Q: What does LC-ωPBE give for ScNbO<sub>4</sub> [C2/m]?
A: The cell volume per atom is 13.5 Å^3/atom.

Q: What does MVS give for MnCoPtNi [Pmmm] ((001) biaxial strain, ε = -0.75%)?
A: The total magnetic moment per atom is 1.70 μB/atom.